First-principles data

compound & case & method & q_Bader(ads) [e] & ΔWF on adsorption [eV] & maximum harmonic vibrational wavenumber of the adsorbate [cm^-1] \\
\hline
chd adsorbed on Ru(0001) precovered with 1.3 dmbd per nm² & 1.59 nm² cell, chd: 1,3-cyclohexadiene, dmbd: 2,3-dimethylbutadiene & rev-vdW-DF2 & -0.40 & -0.43 & 3030 \\